Computed values

magnesium zinc telluride MgZn2Te3 in P3m1, no. 156
functional: PBE0
calculated smallest direct gap: 2.794 eV

Ga2AlSbAs2 in Cm, no. 8, +2% biaxial strain in the (001) plane, other dimensions held
functional: DFT-LDA
calculated smallest direct gap: 0.393 eV

HfSiC2 in P63mc, -3% uniaxial strain along [11-20]
functional: HSE06@PBE
calculated smallest direct gap: 1.534 eV

lutetium gallium oxide LuGaO3 in P63/mmc, no. 194, +2.25% shear strain between [0001] and [11-20]
functional: LAK
calculated smallest direct gap: 3.404 eV